Computed values

We ran HSE06 on Sr₂CaIn₂As₄ (C2/m) and found that its electron effective mass m* is 0.27 mₑ.